Calculated properties

Q: What does r²SCAN give for a V_O in a TiN(001)-electrode stack of amorphous Al2O3 (interface #2, 8.7 Å from the electrode's outermost atomic layer, in amorphous Al2O3, CN = 3 (Al), 8.6×10¹³/cm²) (remark: one site in one model)?
A: The equilibrium defect charge state at the electrode's Fermi level is 0.00 e, the electron transfer to the electrode from the defect (QTAIM/Bader), number of electrons is 0.00 and the minimum Al–Al separation across the vacancy is 2.90 angstrom.

Q: What does HSE06 on r²SCAN geometries give for F-43m InAs containing 5.6×10²⁰ cm⁻³ of Mg_In defects (3.12% of In sites) (non-SOC calculation, ordered array of charge-neutral dopants, undoped r2SCAN+rVV10 cell parameters) (remark: not checked against measurements)?
A: The M_rms·V_cell for dopant scattering of holes (q = 0.52 Å⁻¹, states 0.24 eV from E_v) is 15 eV Å³.

Q: What does PW6B95-D3(BJ)//ωB97X-D3(BJ) give for the reactant complex of the gas-phase reaction HF + Si(NH2)4 → NH3 + SiF(NH2)3 (singlet; second reactant: a molecular model of an amino group; surface modeled: silicon nitride) (remark: not checked against measurements)?
A: The ΔH(298 K) relative to separated reactants is -48.0 kJ mol⁻¹.

Task: estimate the ωB97M-V/SMD//B3LYP-D4 result for the aqueous oxidation of the Ge-H bond of GeH2(SiH3)-H (a cluster model of SiGe) by H2O2 (3 further explicit waters, etchant at 1 mol/L, one-step oxidation) (remark: this method missed its lab check; probably too high, as this functional overestimates saddles with a long O-O bond).
Answer: G(TS) − G(separated reactants) at 25 °C for the step that forms Ge–O and H–O, breaks Ge–H and O–O and transfers 4 H 168.8 kJ mol⁻¹

Q: What does r²SCAN+rVV10 give for the etch step (*Si)2(*SiH)SiH + Cl2(g) → (*Si)2SiHCl + *SiHCl (Cl2 breaking the Si-Si dimer bond) on Si(100)-(2×1) slab fully H-capped at the dimers, one H per dimer atom (A = 1.18 nm² per surface cell) (remark: this method missed its lab check on barriers; a lower path may exist)?
A: The E_a from the adsorbed state is 0.29 eV, the E_TS − E_separated reactants is 0.09 eV, the energy barrier for the back reaction is 3.58 eV and the overall barrier (largest rise from any state to a later one) is 0.29 eV.

Task: estimate the DD-RSH-CAM result for Cu_i in rock-salt magnesium monoxide (remark: a lower state may be missing; a further charge may be stable; this method missed its lab check).
Answer: upper limit of the stable charge-state range 2 e and minimum stable charge state -1 e

Task: estimate the r²SCAN+rVV10 result for a full inhibitor layer of bis(dimethylamino)dimethylsilane (bound by SiMe2(NMe2)2 + H* → SiC4H12N* + C2H7N) on β-Si3N4(0001) surface terminated with 6.0 OH nm⁻² and 6.0 NH nm⁻² (lateral cell area 1.50 nm², 2.0 molecules per square nanometre) (remark: the slab has a lower form).
Answer: average length of the Si–O bonds anchoring the molecules to the surface 1.65 angstrom, average Bader charge on each molecule's largest adsorbed fragment 0.87 e and Δμ_z of the cell relative to the uninhibited surface, with z along the outward normal and positive meaning positive end outward 1.25 e Å

Task: estimate the optB88-vdW//rev-vdW-DF2 result for the conversion of adsorbed HCOOH and adsorbed fluorine into adsorbed HCOO and adsorbed HF on Rh(111) (remark: the same calculation in rev-vdW-DF2 missed its lab check; a lower minimum lies just before the saddle; the top lies below the separated reactants or products).
Answer: transition-state energy relative to the separately adsorbed reactants -0.25 eV

Task: estimate the LAK ΔSCF on r²SCAN geometries result for a Zn atom (with a share of the trapped electrons; neighbours O at 2.03, 2.03 and 2.30 Å; nearest metal Ga at 2.55 Å; 5.51 Å from the defect) at interstitial H (charge -1; as a hydroxyl; nearest metals Zn at 2.5 Å, Zn at 2.5 Å, Ga at 2.7 Å, In at 2.9 Å and Ga at 3.0 Å) in InGaZnO4 in the amorphous state (remark: not checked against measurements; a learned potential made the glass; it may ionize in a larger cell; metals trap two of the electrons, and in HSE06 such forms are almost never as stable as charge +1; without the cell's charged background, about 0.2 eV higher per unit of positive charge).
Answer: core-electron binding energy shift ΔCEBE of Zn 2p from the Zn mean in the defect-free film -0.30 eV

Task: estimate the r²SCAN-D4//PBE0-D3(BJ) result for the gas-phase reaction Si(NEtMe)4 → SiH(NEtMe)3 + MeN=CHMe (remark: not checked against measurements).
Answer: ΔH^‡(298 K), single step 296.5 kJ mol⁻¹

Task: estimate the ωB97X-D3(BJ) result for the MoOF3···SiF(OSiH3)3 product complex formed from MoOF4 and Si(OSiH3)3 in the gas phase (doublet; second reactant: a molecular model of an E′ centre, which is a threefold Si with an unpaired electron; surface modeled: silica).
Answer: S − S(separated reactants) at 298 K and 1 bar -204.1 J/(mol K), Mo–O bond length (additional bond between the reactants) 2.18 angstrom, Mo-O MBO (additional reactant–reactant bond) 0.28, Hirshfeld group charge Q of the atoms originating from the first reactant -0.30 e and N_α − N_β on the first reactant fragment 0.98

Q: What does optB88-vdW//r²SCAN+rVV10 give for the reaction ethanedithiol → C2H5S2* + H* (by C-H scission; ethanedithiol = 1,2-ethanedithiol) on clean (0001) facet of Ru (slab cell with a surface area of 1.01 nm²) (remark: r2SCAN+rVV10 missed its lab check on barriers)?
A: The activation barrier relative to the adsorbed state is 0.60 eV and the energy of the transition state with respect to the separated reactants is -1.76 eV.